| Crystal | Case | Theory | Remark | Result |
|---|---|---|---|---|
| reaction between surface-bound IrCl3 and SiI3 yielding IrCl2 and SiClI3 adsorbates on the Si-terminated (011) face of IrSi (axes chosen so that b < a < c) | - | rev-vdW-DF2 | this method missed its lab check; a bond is so stretched that an adsorbate may be little more than its pieces; a lower path, on which other bonds change too, may exist; the barrier may be far too high, as the path may not begin at the reactant's lowest pose; further bonds break past the saddle | Ea relative to separately adsorbed reactants 1.15 eV |
| bare Cu(111) | reaction Hf(NEtMe)4 → Hf(NEtMe)3* + NEtMe* (Hf(NEtMe)4 = tetrakis(ethylmethylamido)hafnium) at a full inhibitor layer of ethanol (bound by EtOH → C2H5O* + ½ H2; 4.7 per nm²), 1.48 nm² cell, gas at 10 Pa | transition-state theory on r2SCAN+rVV10 | not checked against measurements; a product has no bond to the surface, and might desorb; from a constrained structure, not a true saddle; includes a rearrangement of the surface; the inhibitors move aside, over an unknown barrier; with estimated vibrations | log10 of the net turnover frequency in s⁻¹ at 150 °C, neglecting competing reactions -11.4; log10 of the net turnover frequency in s⁻¹ at 250 °C, neglecting competing reactions -10.3; log10 of the net turnover frequency in s⁻¹ at 350 °C, neglecting competing reactions -9.8 |